compound & space group & case & theory & remark & electron affinity (EA) [eV] \\
\hline
monoclinic Ba7OSb4 & No. 12 & (010) surface, 8.5 Å film & DFT-r2SCAN & - & 2.23 \\
monoclinic Cu2GeHgS3Te & No. 8 & (010) surface, 7.9 Å film & HISS+SOC & - & 4.01 \\
orthorhombic Br2Cl2CuRb2 & No. 64 & (001) surface, 3.6 Å film & DFT (LDA) & - & 5.13 \\
monoclinic AsF6K & No. 12 & (001) surface, 12.6 Å film & HSE12 & - & 2.77 \\
RbAmO2F2 & R-3m & (11-20) surface, 8.5 Å film & HSE12s & doubtful & 2.42 \\
tetragonal AgO3Ta & No. 127 & (100) surface, 11.0 Å film & DFT-PBEsol & - & 4.03 \\
In2Ga2STe5 & Cm & (010) surface, 4.2 Å film & DFT-r2SCAN & - & 4.21 \\
rhombohedral AuClCsRb & No. 160 & (11-20) surface, 12.0 Å film & DFT-r2SCAN & - & 1.59 \\
Hf2ZrTiSe8 & P2/m & sheet, 2 layers & r2SCAN+D3(BJ) & - & 5.37 \\
Li2TlAsI6 & R-3 & (11-20) surface, 10.8 Å film & DFT-PBEsol & - & 4.41 \\
hexagonal S2SnZn & No. 186 & 2D form, 1 layer & HISS & doubtful & 3.07 \\
monoclinic CaClO & No. 12 & 2D form, 2 layers & r2SCAN+D3(BJ)-ATM & - & 4.23 \\